| crystal | symmetry | case | method | result |
|---|---|---|---|---|
| NaLuO2 | C2/m | - | r²SCAN | volume 12.8 Å³/atom |
| Li8Co2O7 | P-31m | non-spin-polarized | r²SCAN | energy of formation -1.67 eV/atom |